Calculated properties

MgY2La8 (space group No. 12) by DFT-r2SCAN => colour CIELAB (L*) 85, colour CIELAB (a*) 0.00, colour CIELAB (b*) 0.00, colour CIELAB (C*) 0.00